Within transition-state theory on HSE06-D3(BJ)//r2SCAN+rVV10, the etch step (*O)SiF3 + H2O(g) → *OH + SiF3(OH)(g) (H2O breaking the last Si-O back bond) on α-cristobalite SiO2(101) with 4.9 single silanols per nm² (1.63 nm² cell) (remark: r2SCAN+rVV10 missed its lab check on barriers) is found to have a log10 of the rate of crossing the barrier in s⁻¹ (from the gas at 1 Torr, per free site, 25 °C) of -11.2, a log10 of the rate of crossing the barrier in s⁻¹ (from the gas at 1 Torr, per free site, 250 °C) of -5.9, a log10 of the rate of crossing the barrier in s⁻¹ (from the gas at 1 Torr, per free site, 600 °C) of -3.0, a log10 of the rate constant of crossing the barrier in s⁻¹ (from the adsorbed state, 25 °C) of -8.2, a log10 of the rate constant of crossing the barrier in s⁻¹ (from the adsorbed state, 250 °C) of 0.3 and a log10 of the rate constant of crossing the barrier in s⁻¹ (from the adsorbed state, 600 °C) of 4.9. Within transition-state theory on HSE06-D3(BJ)//r2SCAN+rVV10, the reaction SiH2Cl2(g) → SiH2Cl* + Cl* (dissociative adsorption; the two halves go to facing atoms of two dimer rows) at whichever two nearby dimer atoms give the lowest path (bare Si and bare Si) on clean Si(001)-2×1, strained by +3.0% in its plane (2.51 nm² cell) (remark: r2SCAN+rVV10 missed its lab check on barriers; a bare dimer is flat rather than buckled in some state; a barrierless path may exist; its electronic state is in doubt; on this stretched face a flat dimer may be lower) is found to have a log10 of the rate of crossing the barrier in s⁻¹ (from the gas at 1 Torr, per free site, 600 °C) of 4.4, a log10 of the rate of crossing the barrier in s⁻¹ (from the gas at 1 Torr, per free site, 800 °C) of 4.0 and a log10 of the rate of crossing the barrier in s⁻¹ (from the gas at 1 Torr, per free site, 1000 °C) of 3.7. Within transition-state theory on HSE06-D3(BJ)//r2SCAN+rVV10, the reaction SiHCl3(g) → SiHCl2* + Cl* (dissociative adsorption; SiHCl2 goes to the Ge atom and Cl to the Si atom) at the two atoms of one dimer (bare Si and bare Ge) on otherwise hydrogen-covered Si0.5Ge0.5(001)-(2×1) surface, epitaxially strained to the Si lattice parameter (−2.0%) (2.36 nm² simulation cell) (remark: r2SCAN+rVV10 missed its lab check on barriers; a barrierless path may exist; one random arrangement of the alloy) is found to have a log10 of the rate of crossing the barrier in s⁻¹ (from the gas at 1 Torr, per free site, 400 °C) of 2.6, a log10 of the rate of crossing the barrier in s⁻¹ (from the gas at 1 Torr, per free site, 600 °C) of 2.3, a log10 of the rate of crossing the barrier in s⁻¹ (from the gas at 1 Torr, per free site, 800 °C) of 2.2, a log10 of the rate of crossing the barrier in s⁻¹ (from the gas at 1 Torr, per free site, 1000 °C) of 2.1, a log10 of the rate constant of crossing the barrier in s⁻¹ (from the adsorbed state, 400 °C) of 9.3 and a log10 of the rate constant of crossing the barrier in s⁻¹ (from the adsorbed state, 600 °C) of 9.8.